Simulation summary

Compound & Space group & Method & Magnon energy bandwidth [meV] \\
\hline
Zn$_3$Co$_2$Y$_4$ & P2/m & r2SCAN & 1040 \\